* Ag₃Pt in Pm3̄m, No. 221, iridium replacing platinum (Ir_Pt), 1 in every 8 substituted: BLYP DOS within ~0.4 eV of E_F 0.416 states/eV per atom
* Cd₃PbSe₄ in Cm, No. 8: r2SCAN atomic volume 29.4 A^3/atom
* ScY₄P₅ in I4/m, No. 87, neutral phosphorus vacancy (V_P) (next to 2 Sc and 4 Y), pure-element reservoirs, 30-atom supercell: PBEsol defect formation energy 2.85 eV
* UCs₂Br₆ in Fm3̄m, No. 225, (111)-oriented surface, 6.4 Å slab: r2SCAN (remark: doubtful: the run may have ended in a false, metastable or unconverged electronic or spin state) calculated lowest direct bandgap 0.947 eV
* SnCd₂Br₆ in C2/m, No. 12: HSE06+D3(BJ) calculated largest energy gap near the Fermi level 3.052 eV, calculated occupied-unoccupied gap 3.052 eV
* HgZn4STe4 in R3m: r2SCAN atomic volume 28.0 A^3/atom
* Cu₄CaP₂ in R3̄m, No. 166, oxygen replacing phosphorus (O_P), 1 in every 8 substituted: HSE06 DOS within ~0.4 eV of E_F 0.145 states/eV per atom
* Ni₈Co₄Fe in C2/m, No. 12, (100)-oriented surface, 3.9 Å slab: r2SCAN surface energy σ 2.71 J/m²
* PtScGe in Pnma, No. 62, (001)-oriented surface, 14.8 Å slab: LDA (remark: doubtful) DOS within ~0.2 eV of E_F 0.512 states/eV per atom
* Ir4Ni5 in I4/mmm, (110) surface, 11.0 Å film: r2SCAN DOS within ~0.2 eV of E_F 1.563 states/eV per atom
* Sn₂AuZr₆ in P31m, No. 157, neutral tin self-interstitial (Snᵢ), pure-element reservoirs, 27-atom supercell: r2SCAN+D3(BJ)+SOC (remark: doubtful: it includes the strain energy of another functional's geometry) defect formation energy 1.83 eV
* ZnRh₂La₂ in C2/c, No. 15: HISS calculated VBM–CBM gap 0.00 eV